Computed values

* In2Ga5Sb7 in Cm, Te substituting for Sb (site 1 of 7), 14.3% Te: N12 calculated energy gap between occupied and unoccupied states 0.000 eV
* hexagonal perovskite Ba$_{5}$Nb$_{4}$O$_{15}$, gallium substitutional on niobium (3-fold site), 1/4 substitution: DFT-HSE06 calculated energy gap between occupied and unoccupied states 1.429 eV, total spin magnetic moment of the cell 2 Bohr magnetons, largest atomic spin magnetic moment 0.624 Bohr magnetons
* GeO$_{2}$ in Ima2, bismuth substitutional on germanium, 1/12 substitution: DD-r2SCANH calculated energy gap between occupied and unoccupied states 4.681 eV, total spin magnetic moment of the cell 1 Bohr magnetons, largest atomic spin magnetic moment 0.429 Bohr magnetons
* CuSbTe in Pnma: DFT-PBEsol calculated energy gap between occupied and unoccupied states 0.000 eV
* Sc$_{4}$GaAl$_{3}$N$_{8}$ in Cm, carbon substitutional on nitrogen (site 6 of 8), 1/24 substitution: DFT (LDA) calculated energy gap between occupied and unoccupied states 0.443 eV
* SnSi$_{2}$ in P2/m, aluminum substitutional on silicon (site 2 of 4), 1/16 substitution: DFT-PBEsol calculated energy gap between occupied and unoccupied states 0.000 eV
* Zr$_{2}$SnS$_{6}$ in P$\bar{3}$m1, neutral tin-on-sulfur antisite (site 2 of 3), 36-atom supercell: rVV10 calculated energy gap between occupied and unoccupied states 0.093 eV
* Mg$_{3}$Sn$_{5}$O$_{8}$ in Pm, neutral tin-on-magnesium antisite (site 2 of 3), 32-atom supercell: r2SCAN+D3(BJ) calculated energy gap between occupied and unoccupied states 0.000 eV, calculated widest DOS gap near the Fermi level E$_{F}$ 0.207 eV
* Ca2MgSbBi in Cmc21: DFT-PBEsol calculated energy gap between occupied and unoccupied states 0.038 eV
* Ag$_{2}$ZnSiO$_{4}$ in Pc, lead substitutional on silicon, 1/4 substitution: DFT-HSE06 calculated energy gap between occupied and unoccupied states 1.515 eV
* HfV$_{6}$Ge$_{6}$ in P6/mmm, tungsten substitutional on vanadium, 1/18 substitution: DFT-HSE06 calculated energy gap between occupied and unoccupied states 0.000 eV
* Ca$_{2}$Ta$_{2}$O$_{7}$ in C2/m, molybdenum substitutional on tantalum, 1/6 substitution: M08-HX calculated energy gap between occupied and unoccupied states 5.781 eV, total spin magnetic moment of the cell 1 Bohr magnetons, largest atomic spin magnetic moment 0.860 Bohr magnetons
* Zn$_{2}$GeSi$_{2}$O$_{8}$ in C2/m, antimony substitutional on silicon, with 16.7% antimony: RS-DDH calculated energy gap between occupied and unoccupied states 2.355 eV, total spin magnetic moment of the cell 1 Bohr magnetons, largest atomic spin magnetic moment 0.218 Bohr magnetons
* InGa$_{3}$P$_{2}$Sb$_{2}$ in P$\bar{4}$m2, neutral phosphorus monovacancy, 32-atom supercell: DFT-HSE06 calculated energy gap between occupied and unoccupied states 0.000 eV
* MgAuF5 in P-1, neutral F vacancy (site 1 of 3), 28-atom cell: DSH calculated energy gap between occupied and unoccupied states 5.020 eV, total spin magnetic moment of the cell 1 Bohr magnetons, largest atomic spin magnetic moment 0.701 Bohr magnetons
* pyrite-type PbO$_{2}$: optB88-vdW+U calculated energy gap between occupied and unoccupied states 0.000 eV
* Ti$_{2}$SnPtS$_{8}$ in P3m1, neutral tin-on-sulfur antisite (site 5 of 8), 36-atom supercell: DFT (LDA) calculated energy gap between occupied and unoccupied states 0.000 eV
* MgMnVP$_{2}$O$_{8}$F$_{2}$ in P$\bar{1}$, neutral oxygen monovacancy (site 4 of 4), 30-atom supercell: CAM-B3LYP calculated energy gap between occupied and unoccupied states 2.961 eV, total spin magnetic moment of the cell 12 Bohr magnetons, largest atomic spin magnetic moment 4.268 Bohr magnetons
* HgSnAs$_{2}$ in I$\bar{4}$2d: DFT-PBEsol calculated energy gap between occupied and unoccupied states 0.000 eV
* barium nickel trioxide in P63mc, no. 186, point defect Cu_Ni, 1 in every 6 substituted: DD-RSH-CAM calculated energy gap between occupied and unoccupied states 0.000 eV, total spin magnetic moment of the cell 1 Bohr magnetons, largest atomic spin magnetic moment 1.347 Bohr magnetons
* RhSbO$_{4}$ in P2$_{1}$/c, titanium substitutional on antimony, with 25% titanium: DFT-HSE06 (remark: doubtful: the run may have ended in a false, metastable or unconverged electronic or spin state) calculated energy gap between occupied and unoccupied states 0.000 eV
* InGa$_{5}$Al$_{2}$N$_{8}$ in C222, neutral gallium monovacancy (site 2 of 3), 32-atom supercell: r2SCAN+rVV10 calculated energy gap between occupied and unoccupied states 0.576 eV
* GeSi$_{13}$ in R3m, neutral silicon monovacancy (site 9 of 13), 42-atom supercell: DFT-PBEsol (remark: doubtful: a label or description may not fit the structure that was computed) calculated energy gap between occupied and unoccupied states 0.000 eV
* RbKSc$_{2}$S$_{4}$ in P$\bar{6}$m2, neutral sulfur monovacancy (site 2 of 2), 32-atom supercell: AM05 calculated energy gap between occupied and unoccupied states 0.000 eV
* PdSe$_{2}$ in Pbca, silver substitutional on palladium, 1/8 substitution: rev-vdW-DF2 calculated energy gap between occupied and unoccupied states 0.000 eV
* In$_{6}$GaAs$_{7}$ in I$\bar{4}$m2, mercury substitutional on indium (site 1 of 3), 1/12 substitution: DFT-PBEsol calculated energy gap between occupied and unoccupied states 0.000 eV
* Ru3Sn7 in Im-3m, Ag substituting for Sn (7-fold site), 1 in 28: DFT-HSE06 calculated energy gap between occupied and unoccupied states 0.000 eV
* Ga$_{5}$AlN$_{3}$P$_{3}$ in Cm, neutral gallium monovacancy (next to 4 P), 36-atom supercell: DFT-HSE06 calculated energy gap between occupied and unoccupied states 0.000 eV
* Cd$_{2}$SnO$_{4}$ in Pbam, neutral aluminum interstitial, 28-atom supercell: vdW-DF3-opt2 calculated energy gap between occupied and unoccupied states 0.000 eV
* Ga$_{4}$B$_{2}$As$_{3}$Sb$_{3}$ in P3m1, tin substitutional on gallium (site 2 of 4), with 25% tin: LAK calculated energy gap between occupied and unoccupied states 0.000 eV
* In$_{5}$N$_{2}$P$_{3}$ in Cm, neutral phosphorus interstitial, 30-atom supercell: DFT-PBEsol calculated energy gap between occupied and unoccupied states 0.000 eV
* ZrPtSi in Pnma, In substituting for Si, 1 in 8: DFT (LDA) calculated energy gap between occupied and unoccupied states 0.000 eV